α-cristobalite SiO2(101) with 4.9 single silanols per nm², C atom (in C6H19GaN3; bonded to 3 H and N; C-N 1.44 Å; one of 4 alike) of reacted Ga(NMe2)3 (turned into C6H19GaN3 (with H from the slab, on O)), coverage 0.61 per nm²
functional: HSE06 ΔSCF on r2SCAN+rVV10 geometries
remark: not checked against measurements; other products may be lower
core-level C 1s binding-energy shift (relative to C bonded to 3 H and N in gaseous Ga(NMe2)3): 0.31 eV